Calculated properties

Crystal, Space group, System, Functional, Result
InTe (indium(II) telluride), P63/mmc, "free-standing 2D crystal, 2 layers", PBE+D3(BJ), mean nearest-neighbour distance 2.825 angstrom; separation of the outermost nuclei along the surface normal 14.40 angstrom; mean spacing of neighbouring layers 8.794 angstrom
CoPtNi, P4/nmm, "(100) facet, 3.9 Å film", GGA-PBEsol, vacuum work function 4.82 eV